formula  symmetry  system  theory  remark  highest Γ-point phonon frequency [cm⁻¹]
calcium indate  Cmcm  under biaxial strain of +1% in the (100) plane  DFT (r2SCAN)  without LO-TO splitting  614